Within Boltzmann equation in r2SCAN+rVV10, with Ge's mass set to 28.1, Al2GeTe (I-42d) (temperature: 300, mass of: Ge, mass: 28.1) is found to have an average lattice thermal conductivity at room temperature (BTE, r2SCAN) with the atomic mass of one element changed of 16.01 W/m·K, a phonon thermal conductivity κ_ph in the highest-κ direction at room temperature, from the Boltzmann equation with r2SCAN and a modified mass for one element of 16.64 W/m·K, a κ_lat along the lowest-conductivity axis (T = 300 K, BTE, r²SCAN, mass of one atomic species changed) of 14.74 W/m·K, a r2SCAN-BTE phonon thermal conductivity anisotropy factor (highest/lowest direction) at room temperature after changing the atomic mass of one element of 1.13, an isotopically pure average lattice thermal conductivity at room temperature (r2SCAN, BTE, one element's mass changed) of 16.88 W/m·K and a mean phonon Γ/ω at room temperature (r2SCAN BTE, atomic mass of one species altered) of 0.67 %.
Mg₂SnSiN₄ (I-42m) (temperature: 300) was studied in DFT-HSE06, where its HSE06 lattice thermal conductivity κ_lat in the c direction at room temperature from the phonon Boltzmann equation equals 42.55 W/m·K.
Within phonons at Γ and the response to a field (r2SCAN), AgScSe₂ (P2₁2₁2₁) is found to have a static dielectric constant used in AMSET of 21.6 and an effective energy of the polar optical phonons of 30 meV.
Within DFT-r2SCAN, the Nb₃Al₂C(211) surface (P4₁32) is found to have a surface formation energy of 2.53 J m-2.
Bi₅Fe₂O₁₂ (C2/m) was studied in DFT-r2SCAN, where its light transmittance τ_v of a layer of thickness 10 nm under daylight illumination equals 51 %, its LSPR quality factor −ε′/ε″ (λ = 633 nm) equals 0.00, its R at 633 nm equals 31 %, its reflectance contrast between polarisations at 633 nm equals 6 points, its average interband ε_2 from 800 to 2500 nm equals 3.5 and its mean absorption cross section per unit volume of a small sphere in water at wavelengths from 700 to 1350 nm equals 3.9 μm² per μm³.
Within r2SCAN+rVV10, CuNiS2 (Cmc21) is found to have a magnetization M of 0.00 Bohr magnetons per atom.
Within DFT-r2SCAN, the Ba₂GeP₂(001) surface (P2₁/c) is found to have a surface formation energy of 0.54 J m-2.
Ba2Zn2Ge3 (C2/m) was studied in DFT-r2SCAN, where its density equals 5.49 g cm⁻³, its energy relative to the most stable decomposition products equals 155 meV atom⁻¹, its cohesive energy per atom equals 3.07 eV per atom and its density of states at the Fermi level equals 0.36 per eV per atom.
the TaCo₃Ga₂(0001) surface (P-3m1) was studied in DFT-r2SCAN, where its work function Φ equals 4.10 eV.
the MnNiAl₂(102) surface (P4/mmm) was studied in DFT-r2SCAN, where its work function Φ equals 4.72 eV.
CuCdAlTe₃ (Cm) was studied in Boltzmann equation in the hybrid HSE06, where its κ_C/(κ_P + κ_C) at room temperature (phonon BTE, HSE06) equals 1.05 %, its maximum-to-minimum directional phonon thermal conductivity ratio at room temperature from HSE06 equals 1.22, its smallest eigenvalue of the HSE06 κ_l tensor at room temperature equals 4.76 W/m·K, its mean fractional phonon linewidth ⟨Γ/ω⟩ at room temperature from HSE06 equals 1.5 % and its average κ_L at room temperature (HSE06, BTE) equals 5.15 W/m·K.
the Fe₂Be(101) surface (I4/mcm) was studied in DFT-r2SCAN, where its surface formation energy equals 2.56 J m-2.
Within DFT-r2SCAN, the CaYAlSiO₆(11-1) surface (Pc) is found to have a surface formation energy of 1.40 J m-2.
Within r2SCAN+U, magnesite (MgCO3) (R-3c) is found to have a density of 3.02 g cm⁻³ and an energy relative to the most stable decomposition products of -150 meV atom⁻¹. In the lab, it shows a density of 2960 kg/m³ (298 K).
Within r2SCAN+rVV10, Zn₃BeTe₄ (P-43m) is found to have a r2SCAN phonon thermal conductivity in the a direction at room temperature from Boltzmann transport theory of 16.46 W/m·K, a component of the lattice thermal conductivity tensor along b at room temperature (DFT-r2SCAN, BTE) of 16.46 W/m·K, a c-axis phonon thermal conductivity κ_ph at room temperature (Boltzmann transport equation, r²SCAN meta-GGA) of 16.46 W/m·K, a phonon mean free path at 50% cumulative lattice thermal conductivity at room temperature (BTE, r2SCAN) of 300.2 nm, an average lattice thermal conductivity κ_L at room temperature without isotope scattering (Boltzmann transport equation, r2SCAN) of 17.30 W/m·K and a four-phonon (4ph) share of scattering among the phonons responsible for heat transport at room temperature from the Peierls–Boltzmann equation in r2SCAN of 15.3 %.
Within DFT-r2SCAN, Sr₃Ta₄O₁₂ (Im-3m) is found to have an E_f of -3.23 eV per atom.